Formula	Space group	Case	Theory	Result
Ge2SiN4	I-42d, #122	uniaxially strained by +2% along [001], zero transverse strain	TASK	calculated smallest direct gap 3.927 eV
CrB-type YGe	Cmcm	-	optB88-vdW	volume 22.9 Å³ per atom